Calculated properties

BaMgAgGa2 (Imm2) by r2SCAN -> ⟨q_Bader⟩(Ba) 1.22 e, ⟨q_Bader⟩(Mg) 1.42 e, ⟨q_Bader⟩(Ag) -1.09 e, ⟨q_Bader⟩(Ga) -0.77 e
orthorhombic Ho2S4Zn (Pnma) by HSE06 (remark: 4f levels left out) -> theoretical E_gap 3.33 eV
triclinic C15H17N3O2S (P-1) by r2SCAN+SOC -> SOC-induced valence-band spin splitting 0.00 meV, spin-splitting parameter α of the valence band 0.00 eV Å, spin-orbit-induced spin splitting in the conduction band 0.00 meV, conduction-band spin-splitting coefficient α 0.00 eV Å
tetragonal F8GdLaLi2 (I-4) by HSE06 -> theoretical smallest direct gap 9.88 eV
orthorhombic IrNb14Ru (Cmmm) by r2SCAN -> real relative permittivity (n² − k²) at 633 nm -10, ε″(633 nm) 30
orthorhombic In6La5Mg (Immm) by r2SCAN -> C_abs/V of a small sphere in water (400–700 nm) 15 μm²/μm³, C_abs/V of a small sphere in water (700–1350 nm) 4.3 μm²/μm³
tetragonal MnO4Yb (I41/amd) by HSE06 -> theoretical smallest direct gap 2.46 eV
tetragonal AsHfPd5 (P4/mmm) by r2SCAN -> density of states at the Fermi energy including spin-orbit interaction 0.39 per eV per atom